Within r2SCAN+rVV10, a Cl atom (bonded to 2 Hf of the surface) of reacted GeCl4 (split into Cl3Ge (on Hf and O) and Cl (on Hf)) on clean (-111) face of HfO2 in the monoclinic phase (0.76 nm⁻² coverage) (remark: other products may be lower) is found to have a distance from Cl to the nearest surface Hf atom of 2.59 Å, a d_max(Cl–Hf_surf) of 2.99 Å and a z coordinate relative to the highest non-hydrogen atom of the slab without adsorbate of 0.9 Å.